rSCAN gives Y$_2$Si$_3$ (Fdd2, #43) a density of states N(E) averaged over approximately E$_F$ ± 0.2 eV of 0.387 states/eV per atom.
GGA-PBEsol predicts that Al$_6$GaInN$_8$ (P3m1, #156) has a directionally averaged hole effective mass (harmonic mean) of 0.784 mₑ, a polycrystalline shear modulus in the Voigt-Reuss-Hill approximation of 102.1 GPa, a VRH Young's modulus of 259.3 GPa, a C11 of 337.3 GPa and a C12 of 124.8 GPa.
r2SCAN+SOC gives AgCsAsCl$_6$ (C2, #5) a formation energy from the elements of -1.02 eV per atom.
r²SCAN predicts that CdZn2SeTe2 (I-4m2) has a frequency of the lowest Γ-point optical mode (negative values denote imaginary frequencies) of 40.19 cm^-1.
r²SCAN gives Bi$_4$PtPd$_3$Sc$_4$ (P$\bar{4}$3m, #215) an incompressibility of 99 GPa.
MACE-MPA-0 (machine-learned potential) gives AlGaSc$_2$N$_4$ (I$\bar{4}$, #82) (+2.4% biaxial strain in the (001) plane) a cell volume per atom of 12.9 A^3/atom.
GGA-PBEsol predicts that GdSiO (C2/m, #12) (-1% uniaxial strain along [11-20]) has a lattice constant a of 6.530 Å, a lattice parameter b of 3.800 Å, a lattice constant c of 8.631 Å, a theoretical density of 6.453 g/cm3, an average nearest-neighbor distance of 2.299 Å and a shortest Si–neighbor distance in the first coordination shell of 2.389 Å.
GGA-PBEsol predicts that GaCuHf$_2$ (Amm2, #38) has a frequency of the lowest Γ-point optical mode (negative values denote imaginary frequencies) of 103.2 cm^-1.
HSE gives GaMnSi (I4/mmm, #139) an incompressibility of 156 GPa.
r²SCAN gives ordered Mg$_{0.4}$Zn$_{0.6}$O (I4/mmm, #139) a lattice constant a of 3.005 Å, a lattice constant c of 21.22 Å, a theoretical density of 5.628 g/cm3, an average nearest-neighbor distance of 2.115 Å, a shortest Zn–neighbor distance in the first coordination shell of 2.115 Å and a longest Zn bond length in the first coordination shell of 2.145 Å.
r2SCAN+D3(BJ)-ATM+SOC predicts that Rh2CuAl3 (P3m1) has a density of states N(E) averaged over approximately E$_F$ ± 0.2 eV of 0.501 states/eV per atom.
r²SCAN predicts that Al$_3$Ir (Cmcm, #63) has a cell volume per atom of 14.9 A^3/atom.
PET-MAD-S 1.6+D3(BJ) (machine-learned potential) predicts that GaTlFr$_2$Cl$_6$ (Fm$\bar{3}$m, #225) (on the lattice of Fr2TlInCl6) (remark: without LO-TO splitting) has a highest phonon wavenumber at q = 0 (without LO–TO splitting) of 271 cm^-1.
r²SCAN gives Ti2W2CN3 (Pmm2) a theoretical density of 10.61 g/cm3, an average nearest-neighbor distance of 2.151 Å, a lattice constant a of 2.784 Å, a lattice parameter b of 2.892 Å, a lattice constant c of 10.06 Å and an avg. NN distance at the Ti site (6 neighbors) of 2.193 Å.
B3LYP predicts that Sr4Te3 (R-3m) (-2% uniaxial strain along [11-20]) has a cell volume per atom of 42.3 A^3/atom.
GGA-PBEsol gives AlInSc$_2$N$_4$ (P3m1, #156) a frequency of the lowest Γ-point optical mode (negative values denote imaginary frequencies) of 83.36 cm^-1, an ε$_∞$ (isotropic average) of 6.438 and a direction-averaged n(0) of 2.537.